DFT results

According to DD-PBE0 on HSE06 geometries, the Fe(Al) defect in wurtzite aluminium nitride (space group P63mc) (charge +1, spin 2, about C3v symmetry, nucleus: N with 1 Fe at 1.89 Å and 3 Al at 1.95 Å, 1.89 Å from the atom with the most spin) has an a_iso(¹⁴N) of 0.35 MHz, an axial part b of the ¹⁴N hyperfine interaction (A∥ = a_iso + 2b) of -3.63 MHz, a ¹⁴N NQCC of 4.04 MHz and a spin density integrated over the atom's Voronoi cell of -0.179 electrons.